formula	symmetry	case	method	result	observed
tetragonal Pd3Tl	I4/mmm, tetragonal	-	DFT (r2SCAN)	theoretical density 13.14 g/cm^3; energy above the convex hull of competing phases 19 meV atom⁻¹; cohesive energy (E_coh) 3.83 eV/atom; total DOS at the Fermi energy 0.67 per eV per atom	-
tetragonal LiGdOSe	P4/nmm, tetragonal	-	DFT (r2SCAN)	theoretical density 6.21 g/cm^3; energy above the convex hull of competing phases 9 meV atom⁻¹; cohesive energy (E_coh) 5.35 eV/atom	-
rhombohedral Zr2AsTe2	R-3m, rhombohedral	-	DFT (r2SCAN)	theoretical density 6.28 g/cm^3; energy above the convex hull of competing phases -15 meV atom⁻¹; cohesive energy (E_coh) 4.94 eV/atom; total DOS at the Fermi energy 0.34 per eV per atom	-
trigonal Ba5CaO6	P-3m1, trigonal	-	DFT (r2SCAN)	theoretical density 5.71 g/cm^3; cohesive energy (E_coh) 5.22 eV/atom	-
YPtSi	Pnma	-	DFT (r2SCAN)	theoretical density 9.27 g/cm^3; energy above the convex hull of competing phases 8 meV atom⁻¹; cohesive energy (E_coh) 6.11 eV/atom; total DOS at the Fermi energy 0.41 per eV per atom	-
ε-ZrH2	-	-	r²SCAN+rVV10	theoretical density 5.67 g/cm^3; energy above the convex hull of competing phases -59 meV atom⁻¹; cohesive energy (E_coh) 4.21 eV/atom; total DOS at the Fermi energy 0.18 per eV per atom	density = 5.61 g/cm³ (298 K), cohesive energy = 4.19 eV per atom
vacancy-ordered double perovskite Tl2ZrCl6	Fm-3m	-	r²SCAN+rVV10	theoretical density 4.85 g/cm^3; energy above the convex hull of competing phases -81 meV atom⁻¹; cohesive energy (E_coh) 3.88 eV/atom	density = 4.65 g/cm³
hexagonal ThAgAu2	P63/mmc, hexagonal	-	DFT (r2SCAN)	theoretical density 13.69 g/cm^3; energy above the convex hull of competing phases 22 meV atom⁻¹; cohesive energy (E_coh) 4.47 eV/atom; total DOS at the Fermi energy 0.70 per eV per atom	-
tetragonal Si2P2S	P42/mnm, tetragonal	-	DFT (r2SCAN)	theoretical density 2.12 g/cm^3; energy above the convex hull of competing phases 57 meV atom⁻¹; cohesive energy (E_coh) 4.10 eV/atom	-
SrLa2Cu2O6	I4/mmm	-	DFT (r2SCAN)	theoretical density 6.66 g/cm^3; energy above the convex hull of competing phases 8 meV atom⁻¹; cohesive energy (E_coh) 5.66 eV/atom	-
cubic Ca4P6N12Te	I-43m, cubic	-	DFT-PBEsol	theoretical density 3.16 g/cm^3	-
BeNH	P4/nmm	-	r²SCAN+rVV10	theoretical density 1.88 g/cm^3; cohesive energy (E_coh) 4.57 eV/atom	-
rhombohedral NaTaO3	R3c, rhombohedral	-	DFT (r2SCAN)	theoretical density 7.08 g/cm^3; energy above the convex hull of competing phases -52 meV atom⁻¹; cohesive energy (E_coh) 6.39 eV/atom	NaTaO3 (perovskite type, Pnma): density = 7.119 g/cm³ (X-ray cell volume)
T2-W5SiB2	-	-	DFT (r2SCAN)	theoretical density 15.96 g/cm^3; energy above the convex hull of competing phases -14 meV atom⁻¹; cohesive energy (E_coh) 7.38 eV/atom; total DOS at the Fermi energy 0.48 per eV per atom	-
Ba3Pd2Ag2	Immm	-	DFT (r2SCAN)	theoretical density 6.55 g/cm^3; energy above the convex hull of competing phases 40 meV atom⁻¹; cohesive energy (E_coh) 3.29 eV/atom; total DOS at the Fermi energy 0.47 per eV per atom	-
rhombohedral Sc3AlO6	R-3, rhombohedral	-	DFT (r2SCAN)	theoretical density 3.90 g/cm^3; energy above the convex hull of competing phases -1 meV atom⁻¹; cohesive energy (E_coh) 6.99 eV/atom	-
rhombohedral RbLaO2	R-3m, rhombohedral	-	DFT (r2SCAN)	theoretical density 5.38 g/cm^3; energy above the convex hull of competing phases -102 meV atom⁻¹; cohesive energy (E_coh) 5.41 eV/atom	-
hexagonal DyBeSi	P63/mmc, hexagonal	-	DFT (r2SCAN)	theoretical density 6.36 g/cm^3; energy above the convex hull of competing phases -54 meV atom⁻¹; total DOS at the Fermi energy 0.41 per eV per atom	-
tetragonal Mn2B	I4/mcm, tetragonal	ISPIN = 1	DFT-PBE	theoretical density 7.63 g/cm^3; cohesive energy (E_coh) 5.07 eV/atom; total DOS at the Fermi energy 0.77 per eV per atom	Mn2B (tetragonal, I4/mcm): density = 7.2 g/cm³ (298 K)
tetragonal TlBiF4	P4/mmm, tetragonal	-	DFT (r2SCAN)	theoretical density 7.70 g/cm^3; energy above the convex hull of competing phases 39 meV atom⁻¹; cohesive energy (E_coh) 3.67 eV/atom	-
tetragonal LiTmS2	P4/mmm, tetragonal	-	DFT (r2SCAN)	theoretical density 5.14 g/cm^3; energy above the convex hull of competing phases 85 meV atom⁻¹	-
orthorhombic Al2TeO6	Fddd, orthorhombic	-	r²SCAN+rVV10	theoretical density 4.85 g/cm^3; energy above the convex hull of competing phases 88 meV atom⁻¹; cohesive energy (E_coh) 5.38 eV/atom	-
Mg3PN	Pnma	-	r²SCAN+rVV10	theoretical density 2.73 g/cm^3; energy above the convex hull of competing phases -32 meV atom⁻¹; cohesive energy (E_coh) 3.68 eV/atom	-
Ca3Sn4S7	Imm2	-	r²SCAN+rVV10	theoretical density 4.11 g/cm^3; cohesive energy (E_coh) 4.33 eV/atom	-